r²SCAN on HSE06 geometries gives Mn on Ga's site next to Sc on Ga's site in wurtzite GaN [P63mc] (charge +1, spin 3/2, about Cs symmetry) a combined contribution of all gallium atoms to the net spin magnetisation of 0.12 electrons, a combined contribution of all manganese atoms to the net spin magnetisation of 2.85 electrons, a combined contribution of all nitrogen atoms to the net spin magnetisation of 0.02 electrons and a combined contribution of all scandium atoms to the net spin magnetisation of 0.01 electrons.
DD-PBE0 on HSE06 geometries predicts that a lithium-on-gallium substitution in beta-Ga2O3 [C2/m] (q = +1, S = 3/2, 4-fold coordinated Ga site with a mean O–Ga distance of 1.84 Å, approximate Cs symmetry) (remark: the ground state is unsure) has a combined contribution of all gallium atoms to the net spin magnetisation of -0.06 electrons, a combined contribution of all lithium atoms to the net spin magnetisation of -0.01 electrons and a combined contribution of all oxygen atoms to the net spin magnetisation of 3.06 electrons.
HSE06 predicts that an yttrium-on-hafnium substitution adjacent to a gallium-on-hafnium substitution in ordered Hf0.5Zr0.5O2 [Pc] (ferroelectric orthorhombic phase with alternating (001) planes of Hf and Zr, q = -1, S = 1/2, near-C1 symmetry) (remark: a lower, rearranged state exists) has a combined contribution of all gallium atoms to the net spin magnetisation of -0.01 electrons, a combined contribution of all hafnium atoms to the net spin magnetisation of 0.00 electrons, a combined contribution of all oxygen atoms to the net spin magnetisation of 1.03 electrons, a combined contribution of all yttrium atoms to the net spin magnetisation of 0.00 electrons and a combined contribution of all zirconium atoms to the net spin magnetisation of -0.01 electrons.
PBEsol on HSE06 geometries predicts that a nitrogen-on-oxygen substitution adjacent to a gallium-on-tin substitution in cassiterite (O2Sn) (net charge -1, spin state S = 1/2, defect symmetry ~C2v) has a combined contribution of all gallium atoms to the net spin magnetisation of -0.01 electrons, a combined contribution of all nitrogen atoms to the net spin magnetisation of 0.87 electrons, a combined contribution of all oxygen atoms to the net spin magnetisation of 0.14 electrons and a combined contribution of all tin atoms to the net spin magnetisation of -0.01 electrons.